{"formula": "ordered AlGe₀.₇₅Si₀.₂₅SbO₆(1 0 0) slab", "sg": "Cmm2, No. 35", "xc": "r2SCAN+rVV10", "χ (semilocal DFT) [eV]": 5.36, "ionisation potential from a semi-local functional [eV]": 8.25}
{"formula": "Mg₁₁Al₂O₂(NH)₂(CN₂)₉Cl₂(0001) slab", "sg": "P3̄m1, No. 164", "xc": "r2SCAN+rVV10", "remark": "the crystal distorts in a learned potential", "χ (semilocal DFT) [eV]": 0.84, "ionisation potential from a semi-local functional [eV]": 1.33}
{"formula": "ordered BeSiAs₁.₅P₀.₅(1 1 1̄) slab", "sg": "C2, No. 5", "xc": "r2SCAN+rVV10", "χ (semilocal DFT) [eV]": 4.24, "ionisation potential from a semi-local functional [eV]": 5.44}
{"formula": "KMo₂O₄F₅(0 1 0) slab", "sg": "Pnma, No. 62", "xc": "r2SCAN+rVV10", "χ (semilocal DFT) [eV]": 5.73, "ionisation potential from a semi-local functional [eV]": 9.26}
{"formula": "Li₂Cr₂O₇(1 0 0) slab", "sg": "P2₁/c, No. 14", "xc": "r2SCAN+rVV10", "remark": "about 0.4 eV less on a face of like energy", "χ (semilocal DFT) [eV]": 6.00, "ionisation potential from a semi-local functional [eV]": 8.72}
{"formula": "Cd6Zn(SH)S6Cl", "sg": "Cm", "case": "(010) surface", "xc": "r2SCAN+rVV10", "χ (semilocal DFT) [eV]": 4.26, "ionisation potential from a semi-local functional [eV]": 6.05}
{"formula": "ordered BeSn₀.₅Si₀.₅As₂(1 1 0) slab", "sg": "I4̄, No. 82", "xc": "r2SCAN+rVV10", "χ (semilocal DFT) [eV]": 4.30, "ionisation potential from a semi-local functional [eV]": 5.21}
{"formula": "orthorhombic LaYO₃(1 0 0) slab", "xc": "r2SCAN", "remark": "about 0.3 eV more on a face of like energy", "χ (semilocal DFT) [eV]": 0.73, "ionisation potential from a semi-local functional [eV]": 5.73}